Computed values

Within DFT (r2SCAN), Nb$_{2}$TaHfC$_{4}$ [R3m] is found to have a volume of 11.5 Å³/atom. Within hybrid DFT (HSE06), AlIr$_{2}$Pt$_{3}$ [Cmmm] is found to have a density of states within about 0.4 eV of the Fermi level of 0.730 states/eV per atom.